Calculated properties

r2SCAN+rVV10 run on a-HfO2 slab with 6.7 surface OH per nm², tetrakis(ethylmethylamido)hafnium adsorbed on a full inhibitor layer of ethanol (bound by EtOH + OH* → C2H5O* + H2O; 5.9 per nm²), less one molecule per cell,, 1.19 nm² periodic slab model (remark: not checked against measurements; crowded by its periodic images; one patch of a glass that a learned potential made) finished: energy change on adsorption of the intact molecule (negative if bound) = -0.98 eV
rev-vdW-DF2//r2SCAN+rVV10 run on Cu(111) (clean surface), tricarbonyl(1,3-cyclohexadiene)ruthenium adsorbed on a full inhibitor layer of pyridine (bound by pyridine → C5H4N* + ½ H2; 4.7 per nm²), 1.48 nm² periodic slab model (remark: not checked against measurements) finished: energy change on adsorption of the intact molecule (negative if bound) = -0.37 eV
optB88-vdW//r2SCAN+rVV10 run on TiN(100) (clean surface), (1,3-cyclohexadiene)(p-cymene)ruthenium adsorbed on a full inhibitor layer of aniline (bound by aniline → C6H6N* + ½ H2; 4.5 per nm²), less one molecule per cell,, 1.78 nm² periodic slab model (remark: not checked against measurements; its electronic state is in doubt) finished: energy change on adsorption of the intact molecule (negative if bound) = -1.17 eV
r2SCAN+rVV10 run on a-SiO2 slab with 4.1 surface OH per nm², tetrakis(dimethylamido)molybdenum adsorbed on a full inhibitor layer of bis(dimethylamino)dimethylsilane (bound by SiMe2(NMe2)2 + H* → SiC4H12N* + C2H7N; 2.1 per nm²), less one molecule per cell,, 1.45 nm² periodic slab model (remark: not checked against measurements; one patch of a glass that a learned potential made; the reference layer relaxed to a lower form; the slab has a lower form) finished: energy change on adsorption of the intact molecule (negative if bound) = -0.69 eV